Computed values

Formula, Symmetry, System, Method, Remark, Result
reaction 5 Al(CH3CH(CH2)CH3)3(g) + ScCp2Cl(g) → Al3Sc(s) + AlCp(g) + AlCl(g) + CpH(g) + 15 CH3C(CH2)CH3(g) + 7 H2(g), -, -, r2SCAN+rVV10//rev-vdW-DF2, "this method missed its lab check, putting depositions too far uphill", "electronic energy change of the reaction, ΔE 16.14 eV; reaction free energy ΔG(T = 200 °C, p_i = 1 bar for each gas) 0.55 eV; reaction free energy ΔG(T = 300 °C, p_i = 1 bar for each gas) -2.24 eV; reaction free energy ΔG(T = 400 °C, p_i = 1 bar for each gas) -5.03 eV"
amorphous In-Ga-Zn-O (In:Ga:Zn = 1:1:2), -, "O atom (bonded to 2 In and 1 Ga; 3.50 Å from the defect) at interstitial H (charge +1; as a hydroxyl; nearest metals Zn at 2.3 Å, Ga at 2.4 Å, Ga at 2.7 Å, Zn at 2.9 Å and Zn at 3.1 Å)", r²SCAN, "not checked against measurements; a learned potential made the glass; includes a lasting rearrangement of the glass; without the cell's charged background, about 0.2 eV higher per unit of positive charge; with the core hole its sign may differ", initial-state ΔBE(O 1s) vs. the O mean in the defect-free film 0.44 eV; initial-state ΔBE(O 1s) vs. the same atom without the defect 0.38 eV
tetragonal (P42/nmc) Hf0.5Zr0.5O2 with Er on 6.25% of the cation sites and compensating vacancies on 1.56% of the O sites, -, "clamped to the polar phase's (111) plane at +2% biaxial strain, in its own lowest orientation, one quasi-random Hf15Zr15Er2O63 cell", r2SCAN+rVV10, "the tetragonal cell is distorted, and is tetragonal only on average", cell volume per cation 34.09 Å³; mean of the two in-plane normal stresses (positive in tension) 3.3 GPa
"free-standing ZrO2 slab (parent phase: monoclinic P21/c, orientation: (010), cation layers: 6)", -, with 3 H2O taken up on each face per 27 Å² cell, r2SCAN+rVV10, not checked against measurements, "expansion (+) or contraction (−) of the 1–2 cation layer spacing relative to bulk (numbering starts at the outermost layer, both faces averaged) 0.3 %; expansion (+) or contraction (−) of the 2–3 cation layer spacing relative to bulk (numbering starts at the outermost layer, both faces averaged) 0.1 %; expansion (+) or contraction (−) of the 3–4 cation layer spacing relative to bulk (numbering starts at the outermost layer, both faces averaged) 0.0 %"
amorphous In-Ga mixed oxide with a molar In-to-Ga ratio of 1:1, -, "In atom (bonded to 4 O; to 5 O without the defect; 1.98 Å from the defect) at an O vacancy (charge 0; the missing O was bonded to 3 In; nearest metals In at 1.8 Å, In at 2.0 Å, In at 2.0 Å, Ga at 3.2 Å and In at 3.6 Å)", HSE06 on r2SCAN geometries, "such values missed their lab check, which had only other elements; a learned potential made the glass", ¹¹⁵In quadrupolar coupling constant C_Q 234 MHz
wurtzite aluminum nitride, -, "Ge_Al defect, in its lowest form at each charge", HSE, not checked against measurements, "ΔE^f (q = +1, E_F = E_v, hydrostatic, ΔV/V_0 = -1.5%) 13 meV; ΔE^f (q = +1, E_F = E_v, hydrostatic, ΔV/V_0 = +1.5%) -11 meV; strain-induced shift in formation energy under -2% in-plane biaxial strain on (001), q = +1, E_F = E_VBM -173 meV; strain-induced shift in formation energy under +2% in-plane biaxial strain on (001), q = +1, E_F = E_VBM 191 meV; ΔE_f (q = +1, E_F = E_VBM) at -1% strain under uniaxial stress along [100] -36 meV; ΔE_f (q = +1, E_F = E_VBM) at +1% strain under uniaxial stress along [100] 36 meV"
beta-silicon nitride, "P63/m, #176", "Nb_Si defect, net spin 2 μB at charge -1 and 1 μB at charge -2", HISS, -, ΔQ in the one-dimensional configuration coordinate diagram (-1/-2) 2.13 amu^½ Å; maximum ionic displacement between the -1 and -2 charge states 0.16 Å
gaseous Ru(OAc)⁻, -, "quintet, anion of: (acetato)ruthenium", ωB97X-D3(BJ), -, Hirshfeld charge of the ruthenium atom -0.36 e; Hirshfeld charge on the acetato ligand -0.64 e; integrated spin density on the Ru atom (Hirshfeld partitioning) 3.86; Hirshfeld spin population on the acetato ligand 0.14
reaction Si(CH3)3(N(CH3)2)* → Si(CH3)2(N(CH3)2)* + CH3* on W(110), -, -, r2SCAN+rVV10//rev-vdW-DF2, the same calculation in rev-vdW-DF2 missed its lab check, energy barrier for the surface reaction from the adsorbed initial state 0.50 eV; transition-state energy referenced to the vapor-phase reactant -0.88 eV
surface-bound SiH3F on silicon-terminated NiSi2(111), -, -, r2SCAN+rVV10//rev-vdW-DF2, the same calculation in rev-vdW-DF2 missed its lab check, "ΔE_ads (negative for stable adsorption) -0.25 eV; E_form (ref. HF(g), SiH4(g), H2(g)) -1.41 eV"
rutile TiO2 with 1 Nd for Ti and 1 interstitial H in 8 formula units, -, "lowest arrangement found, stress-free, space group P1, the ideal rutile cell's axes a ≤ b", DFT-LDA, "the same calculation in r2SCAN+rVV10 missed its lab check; the rutile cell is partly reconstructed; the cell is polar, so this may be a frozen ferroelectric's response; undoped rutile TiO2 comes out much too soft", soft-mode frequency along the a axis 217 1/cm; frequency of the soft mode polarized along b 58 1/cm; soft-mode frequency along the c axis 116 1/cm; soft-mode dielectric strength normalised to the sum over all polar phonons (E ∥ a) 0.46; soft-mode fraction of the ionic dielectric constant along b 0.11; proportion of the ionic dielectric response along c arising from the soft phonon 0.33
periclase (magnesium oxide), -, "H_i-H_i pair, in its lowest form at each charge", HSEsol, the pair may not be bound; not checked against measurements, "V_rel (q = -2, E_F = VBM) 23.1 Å³; relaxation volume of the defect with charge -2, electron chemical potential at the CBM 2.9 Å³; lowest (most negative or least positive) strain derivative of the formation energy among defect orientations, (001) biaxial tension, charge state -2, Fermi level at the valence band maximum -416 meV/%; largest (most positive) strain derivative of the formation energy among defect orientations, (001) biaxial tension, charge state -2, Fermi level at the valence band maximum -315 meV/%; strain derivative of the defect formation energy for uniaxial stress along [110] (tensile strain positive), charge state -2, E_F at the VBM, minimum over defect orientations -197 meV/%; upper limit over orientations of the formation energy vs. tensile strain slope, uniaxial stress along [110], charge -2, Fermi energy at the valence band edge -147 meV/%"
"HfO2:(Y,Nb) in the polar Pca2₁ phase, on 3.12% and 3.12% of cation sites respectively", -, "stress-free, one quasi-random Hf30YNbO64 cell, uniform polarization reversal through the tetragonal structure", GGA-PBEsol, not checked against measurements, "ferroelectric switching energy barrier 70.2 meV per formula unit; total energy change on polarization reversal with the dopant configuration frozen -1.5 meV per formula unit; c-axis spontaneous polarization, half the polarization change on switching 54.2 μC cm⁻²"
O-site vacancy in 1:2 In:Ga amorphous oxide (cation atomic ratio), -, "mean over samples, Fermi level at the conduction band minimum, against ½O2", DD-PBE0, a learned potential made the glass; not checked against measurements, "formation energy of the energetically most favourable site, charge +2 3.20 eV; formation energy of the energetically most favourable site, charge 0 2.63 eV"
gas-phase dissociative ionization e⁻ + PH(OMe) → PH⁺ + OCH3 + 2 e⁻, -, -, r2SCAN-D4//ωB97X-D3(BJ), not checked against measurements, thermochemical threshold E_th(0 K) 13.54 eV
gas-phase reaction CH3OH → CH3 + OH, -, -, a collision-limit estimate on PBE0-D3(BJ) with Lindemann falloff, not checked against measurements, decadic logarithm of the maximum rate coefficient in s⁻¹ at 300 °C in 100 Pa of N2 -19.4